First-principles data

ferroelectric orthorhombic HfO2, N-Ti pair (N(O)–Ti(Hf)), charge-state-specific ground-state geometry / r2SCAN (remark: not checked against measurements) / V_rel (q = +1, EF = VBM) -0.9 Å3 / relaxation volume of the defect with charge +1, electron chemical potential at the CBM 0.9 Å3 / sensitivity of the defect formation energy to biaxial tensile strain in the (001) plane, charge state +1, electron chemical potential at the VBM 62 meV/% / linear coefficient of E_f(ε) for uniaxial stress in the [100] direction, ε > 0 in tension, charge state +1, εF at the VBM 48 meV/%
Al5W (P6322, no. 182), missing Al atom (v(Al)), Wyckoff position 2b (Al) / r2SCAN / Ω_rel (supercell size: 216 sites) -3.2 Å3 / minimum distance between the vacant lattice site and Al 2.65 Å
diamond (C), As-Mg pair (As(C)–Mg(C)), charge-state-specific ground-state geometry / HSE06 / V_rel (q = +1, EF = VBM) 17.0 Å3 / relaxation volume of the defect with charge +1, electron chemical potential at the CBM 17.8 Å3 / sensitivity of the defect formation energy to biaxial tensile strain in the (001) plane, charge state +1, electron chemical potential at the VBM -878 meV/% / dE_f/dε for uniaxial stress ∥ [110] (ε > 0 in tension, q = +1, EF = E_VBM, min. over orientations) -605 meV/% / upper limit over orientations of the formation energy vs. tensile strain slope, uniaxial stress along [110], charge +1, Fermi energy at the valence band edge -264 meV/%
C54 TiSi2, In-on-Ti substitution (In(Ti)) / PBEsol (remark: not checked against measurements) / V_rel 9.6 Å3 / slope of the defect formation energy versus biaxial strain in the (001) plane (tensile positive) -113 meV/% / strain derivative of the defect formation energy under uniaxial tension along [100] -23 meV/%
Rh (Fm-3m, no. 225), H at an interstitial site (H(i)), in the lowest-lying minimum on its diffusion path / PBEsol (remark: this method missed its lab check) / V_rel 2.4 Å3
α-quartz SiO2, Ga-on-Si substitution (Ga(Si)), charge-state-specific ground-state geometry / HSEsol (remark: not checked against measurements) / Ω_rel at q = 0 9.0 Å3
hcp Ru, Cr on a lattice site (Cr(Ru)) / r2SCAN (remark: the same calculation in PBEsol missed its lab check) / V_rel -0.9 Å3 / slope of the defect formation energy versus biaxial strain in the (001) plane (tensile positive) 36 meV/% / strain derivative of the defect formation energy under uniaxial tension along [100] 13 meV/%
CuAl2 (I4/mcm, no. 140), C trapped at a vacancy of Al, carbon with 4 Al in its first coordination shell / r2SCAN (remark: rough, from a coarse k-mesh) / V_rel 3.9 Å3
face-centered cubic Ir, Pd on a lattice site (Pd(Ir)) / r2SCAN (remark: the same calculation in PBEsol missed its lab check) / V_rel 0.5 Å3 / slope of the defect formation energy versus biaxial strain in the (111) plane (tensile positive) -18 meV/% / strain derivative of the defect formation energy under uniaxial tension along [100] -5 meV/%
MgO (Fm-3m), Li on Mg's site, in its lowest form at each charge / HSEsol (remark: not checked against measurements) / Ω_rel at q = 0 0.1 Å3
wurtzite AlN (P63mc, no. 186), B-C pair (B(Al)–C(N)), charge-state-specific ground-state geometry / r2SCAN (remark: not checked against measurements) / Ω_rel at q = 0 -6.3 Å3 / slope of the defect formation energy versus biaxial strain in the (001) plane (tensile positive) for charge state 0 79 meV/% / minimum ∂E_form/∂ε over orientations, uniaxial tension along [100] with lateral relaxation, charge state 0 23 meV/% / highest slope of formation energy vs. tensile strain among defect orientations, uniaxial stress along [100], charge 0 32 meV/%
NbSi2 (P6222), off-center Si on Nb's site / r2SCAN / Ω_rel (supercell size: 243 sites) 0.9 Å3 / distance from the point-defect atom to the closest silicon atom 2.37 Å / Si defect-atom offset from the site center, Δr 0.76 Å / Bader charge on the Si point-defect atom -0.14 e
diamond cubic Si, Mn on a lattice site (Mn(Si)), charge-state-specific ground-state geometry / r2SCAN / V_rel (q = -2, EF = VBM) 4.7 Å3 / relaxation volume of the defect with charge -2, electron chemical potential at the CBM 10.3 Å3 / sensitivity of the defect formation energy to biaxial tensile strain in the (001) plane, charge state -2, electron chemical potential at the VBM -36 meV/% / linear coefficient of E_f(ε) for uniaxial stress in the [110] direction, ε > 0 in tension, charge state -2, εF at the VBM -17 meV/%
W5Si3 (I4/mcm, no. 140), native W interstitial (W(i)), in an interstitial hole (non-split), lowest formation energy among the sites found / r2SCAN / Ω_rel (supercell size: 128 sites) 25.3 Å3 / Bader charge of the W interstitial -0.47 e
ZrSiO4 (I41/amd, no. 141), F-H pair (F(O)–H(i)), charge-state-specific ground-state geometry / DD-r2SCAN (remark: not checked against measurements) / V_rel (q = -1, EF = VBM) 6.2 Å3 / relaxation volume of the defect with charge -1, electron chemical potential at the CBM 1.9 Å3
Al3Ir (P63/mmc, no. 194), Ir on Al's site paired with interstitial Al, most stable of the geometries considered / r2SCAN (remark: the crystal distorts easily, so it may depend on the cell; may depend on the cell's size) / Ω_rel (supercell size: 144 sites) 11.8 Å3
wurtzite ZnO (P63mc, no. 186), Cu-F pair (Cu(Zn)–F(O)), charge-state-specific ground-state geometry / DD-r2SCAN (remark: not checked against measurements) / Ω_rel at q = 0 5.2 Å3 / slope of the defect formation energy versus biaxial strain in the (001) plane (tensile positive) for charge state 0 -80 meV/% / minimum ∂E_form/∂ε over orientations, uniaxial tension along [100] with lateral relaxation, charge state 0 -25 meV/% / highest slope of formation energy vs. tensile strain among defect orientations, uniaxial stress along [100], charge 0 -20 meV/%
rutile GeO2, N-vacancy pair (N(O)–v(O)), charge-state-specific ground-state geometry / HSE06 (remark: not checked against measurements) / V_rel (q = +2, EF = VBM) 4.9 Å3 / relaxation volume of the defect with charge +2, electron chemical potential at the CBM 21.8 Å3
bixbyite In2O3 (Ia-3, no. 206), C-H pair (C(O)–H(i)), charge-state-specific ground-state geometry / r2SCAN (remark: not checked against measurements) / V_rel (q = -1, EF = VBM) 7.6 Å3 / relaxation volume of the defect with charge -1, electron chemical potential at the CBM 2.2 Å3 / minimum dE_f/dε over defect orientations for biaxial tensile strain in the (001) plane, q = -1, EF at the VBM -97 meV/% / (dE_f/dε_∥)_max over orientations, (001) biaxial strain, tension positive, q = -1, EF = E_VBM -65 meV/% / dE_f/dε for uniaxial stress ∥ [110] (ε > 0 in tension, q = -1, EF = E_VBM, min. over orientations) -37 meV/% / upper limit over orientations of the formation energy vs. tensile strain slope, uniaxial stress along [110], charge -1, Fermi energy at the valence band edge -19 meV/%
TaSi2 (P6222), off-center Si on Ta's site / r2SCAN / Ω_rel (supercell size: 243 sites) 1.2 Å3 / distance from the point-defect atom to the closest silicon atom 2.38 Å / Si defect-atom offset from the site center, Δr 0.71 Å / Bader charge on the Si point-defect atom -0.11 e
InGaZnO4 (P2/m, no. 10), S at an interstitial site (S(i)), ordered cations, minimum-energy point on the diffusion path / HSE06 (remark: a rival form or path lies close; not checked against measurements) / V_rel (q = +2, EF = VBM) 23.0 Å3 / relaxation volume of the defect with charge +2, electron chemical potential at the CBM 30.4 Å3
theta-Al2O3 (C2/m, no. 12), H at an interstitial site (H(i)), in the lowest-lying minimum on its diffusion path / PBEsol (remark: not checked against measurements) / V_rel (q = +1, EF = VBM) 2.4 Å3 / relaxation volume of the defect with charge +1, electron chemical potential at the CBM 9.6 Å3
MnP-type NiSi (Pnma, no. 62), antisite Si on the Ni sublattice (Si(Ni)) / r2SCAN (remark: not checked against measurements) / V_rel 5.7 Å3 / slope of the defect formation energy versus biaxial strain in the (001) plane (tensile positive) -107 meV/% / strain derivative of the defect formation energy under uniaxial tension along [100] 32 meV/%
cubic BAs, H at an interstitial site (H(i)), charge-state-specific ground-state geometry / r2SCAN (remark: not checked against measurements) / V_rel (q = -1, EF = VBM) 6.6 Å3 / relaxation volume of the defect with charge -1, electron chemical potential at the CBM 7.7 Å3 / sensitivity of the defect formation energy to biaxial tensile strain in the (001) plane, charge state -1, electron chemical potential at the VBM -89 meV/% / dE_f/dε for uniaxial stress ∥ [110] (ε > 0 in tension, q = -1, EF = E_VBM, min. over orientations) -67 meV/% / upper limit over orientations of the formation energy vs. tensile strain slope, uniaxial stress along [110], charge -1, Fermi energy at the valence band edge -20 meV/%
anatase TiO2 (I41/amd), interstitial H, in the lowest form on its migration path / PBEsol (remark: a rival form or path lies close; not checked against measurements) / V_rel (q = +1, EF = VBM) 2.8 Å3 / relaxation volume of the defect with charge +1, electron chemical potential at the CBM 1.6 Å3
3C-SiC (F-43m, no. 216), P-on-Si substitution (P(Si)), charge-state-specific ground-state geometry / r2SCAN (remark: not checked against measurements) / V_rel (q = +1, EF = VBM) -2.5 Å3 / relaxation volume of the defect with charge +1, electron chemical potential at the CBM -2.9 Å3 / sensitivity of the defect formation energy to biaxial tensile strain in the (001) plane, charge state +1, electron chemical potential at the VBM 47 meV/% / linear coefficient of E_f(ε) for uniaxial stress in the [110] direction, ε > 0 in tension, charge state +1, εF at the VBM 25 meV/%
wurtzite GaN (P63mc, no. 186), Al-vacancy pair (Al(Ga)–v(Ga)), in the lowest-lying minimum on its diffusion path / r2SCAN (remark: a rival form or path lies close; not checked against measurements) / V_rel (q = -3, EF = VBM) 2.3 Å3 / relaxation volume of the defect with charge -3, electron chemical potential at the CBM -14.9 Å3
ZB GaAs, Cu at an interstitial site (Cu(i)), charge-state-specific ground-state geometry / HSE06 / V_rel (q = +1, EF = VBM) 10.0 Å3 / relaxation volume of the defect with charge +1, electron chemical potential at the CBM 28.7 Å3 / sensitivity of the defect formation energy to biaxial tensile strain in the (001) plane, charge state +1, electron chemical potential at the VBM -52 meV/% / linear coefficient of E_f(ε) for uniaxial stress in the [110] direction, ε > 0 in tension, charge state +1, εF at the VBM -25 meV/%
fluorite-type CoSi2, Ga-on-Si substitution (Ga(Si)) / r2SCAN (remark: not checked against measurements) / V_rel 3.4 Å3 / slope of the defect formation energy versus biaxial strain in the (001) plane (tensile positive) -33 meV/% / strain derivative of the defect formation energy under uniaxial tension along [100] -10 meV/%
bcc Fe, Zr on a lattice site (Zr(Fe)) / RPBE (remark: this method missed its lab check) / V_rel 11.3 Å3 / slope of the defect formation energy versus biaxial strain in the (110) plane (tensile positive) -139 meV/% / strain derivative of the defect formation energy under uniaxial tension along [100] -37 meV/%
RuAl (Pm-3m, no. 221), missing Al atom (v(Al)) / r2SCAN (remark: it's magnetic in only some functionals) / Ω_rel (supercell size: 216 sites) -5.1 Å3 / minimum distance between the vacant lattice site and Ru 2.46 Å
Cu (Fm-3m), Sc on Cu's site / r2SCAN (remark: the same calculation in PBEsol missed its lab check) / V_rel 9.4 Å3 / slope of the defect formation energy versus biaxial strain in the (111) plane (tensile positive) -123 meV/% / strain derivative of the defect formation energy under uniaxial tension along [100] -16 meV/%